Simulation summary

Q: What does the RPA on the bulk modulus (on r2SCAN's orbitals) give for tetragonal Sr4Zr3O10 (space group I4/mmm)?
A: The RPA bulk modulus is 151.9 GPa.

Q: What does r2SCAN give for tetragonal NdFe4B4 (space group P42/n)?
A: The heat of formation is -0.30 eV atom⁻¹.

Q: What does r2SCAN give for tetragonal ZrGeSb (space group P4/nmm)?
A: The heat of formation is -0.65 eV atom⁻¹.

Q: What does HSE06 give for orthorhombic K2PtTe2 (space group Immm)?
A: The calculated band-gap energy is 1.53 eV.